DFT results

| crystal | symmetry | system | functional | result |
|---|---|---|---|---|
| α-CaF2 | - | native fluorine interstitial complexed with fluorine-site oxygen | r2SCAN meta-GGA | acceptor ionization energy (0/−1) 2.60 eV |
| YWN3 | P2_1/m | native yttrium interstitial | HSE06 hybrid DFT | (+3/+2) triple donor level above the valence band 1.76 eV; (+3/+2) triple donor level below the conduction band 0.63 eV; (+2/+1) double donor level above the valence band 2.08 eV; (+2/+1) double donor level below the conduction band 0.31 eV; (+1/0) donor level above the valence band 2.22 eV; donor ionization energy (+1/0) 0.16 eV |